DFT results

Task: estimate the r2SCAN+U result for bixbyite-type chromia.
Answer: density 5.03 g/cm3
When Cr2O3 (R-3c) is measured, the density is 5.21 g/cm³ (specific gravity).

Task: estimate the DFT-r2SCAN result for Y2RuO5 [P21/c].
Answer: net spin moment 0.00 Bohr magnetons per atom

Task: estimate the DFT-r2SCAN result for kesterite Ag2ZnSiS4.
Answer: computed minimum direct band gap 2.28 eV
Measurements on Ag2ZnSiS4 (monoclinic, Pc) find a band gap of 3.28 eV (direct).

Q: What does spin-polarised G0W0 from HSE06 give for CoV2O4 [I41/amd] (start: HSE06)?
A: The energy of the lowest unoccupied d state relative to the CBM (G0W0 on HSE06) is 0.00 eV.